crystal; symmetry; system; functional; computed band gap [eV]
CsCdBiBr6; #149; -; DFT (PBEsol); 3.5
SrWO4; P2/c; -; r²SCANh; 4.6
MgZnPb2As4; #82; -; r²SCAN+rVV10; 0.0
Au4SnSiBi4; #6; -; HSE06 hybrid DFT; 0.0
Sb3Ga2N4As; #160; in the unit cell of In3Ga2N4As; DFT (PBEsol); 0.0
Ba2In6BiSb; Amm2; -; MS-B86bl; 0.0
InGaAlSb3; #8; -; HSE06 hybrid DFT; 1.0
Mg2Si2P3Sb; #5; -; MS1; 1.5
IrGaS; #31; -; DD-r²SCANH; 1.1
Ni4SiGe; #74; -; HSE06 hybrid DFT; 0.0
RbRhSe2; R3m; -; DD-r²SCANH; 1.6
MgZnSn2As4; #82; biaxial ε_∥ = +2%, (100) plane; LC-ωPBE; 5.2